First-principles data

Q: What does r2SCAN meta-GGA give for a Ga atom (neighbours O at 1.81, 1.83, 1.84 and 1.90 Å; nearest metal Zn at 2.74 Å) in amorphous InGaZnO4 of low density (5.24 g/cm³) (defect-free, quenched sample 4) (remark: not checked against measurements; a learned potential made the glass)?
A: The initial-state contribution to the Ga 1s binding energy shift from the average over Ga atoms in the defect-free film is -0.31 eV.

Task: estimate the r2SCAN meta-GGA result for a Ga atom (with a share of the trapped electrons; neighbours O at 1.90, 1.90 and 1.93 Å; nearest metal Ga at 2.60 Å; 1.36 Å from the defect) at an O vacancy (charge 0; the missing O was bonded to 3 Ga; nearest metals Ga at 1.4 Å, Ga at 1.6 Å, Ga at 2.1 Å, Ga at 3.0 Å and Ga at 3.4 Å) in Ga$_{2}$O$_{3}$ in the amorphous state (remark: not checked against measurements; a learned potential made the glass; with the core hole its sign may differ).
Answer: initial-state contribution to the Ga 1s binding energy shift from the average over Ga atoms in the defect-free film 0.17 eV and initial-state gallium 1s core-electron binding energy minus that of the same atom without the defect 0.12 eV